Computed values

At the PBEsol on HSE06 geometries level, a vanadium substitutional on titanium in rutile titanium(IV) oxide [P4_2/mnm] (q = 0, S = 1/2, approximately C_2v symmetry) (remark: its structure isn't quite that of the measured centre) shows a N↑ − N↓ summed over all O atoms of -0.01 electrons, a N↑ − N↓ summed over all Ti atoms of 0.17 electrons and a N↑ − N↓ summed over all V atoms of 0.84 electrons.